Computed values

Task: estimate the AMSET (on r²SCAN's bands) result for Ga2SiTe (space group No. 122) (light: 520, lifetime: 1, gap: G0W0, bands: semilocal).
Answer: electron drift mobility in the PV cell 273.9 cm²/Vs and μ_p in the cell 300.0 cm²/Vs

Q: What does AMSET (on r²SCAN's bands) give for SnGa4Sb2Te (space group No. 121) (light: sun, lifetime: 1, gap: HSE06, bands: semilocal, shift: 0.08) (remark: with an input set by hand)?
A: The electron drift mobility in the PV cell is 50054.7 cm²/Vs and the μ_p in the cell is 448.2 cm²/Vs.

Q: What does AMSET (on r²SCAN's bands) give for monoclinic GaTe?
A: The electron drift mobility in the PV cell is 195.4 cm²/Vs and the μ_p in the cell is 71.9 cm²/Vs.

Q: What does AMSET (on r²SCAN's bands) give for Ca2CdAs2 (space group Cmc21)?
A: The electron drift mobility in the PV cell is 70.5 cm²/Vs and the μ_p in the cell is 82.4 cm²/Vs.